DFT results

- Al1 B1 Ga1 In1 P4 in Pm: vdW-DF2 energy of mixing from InGa2AlP4 and InB2AlP4 in the Pm structure 15.18 meV/atom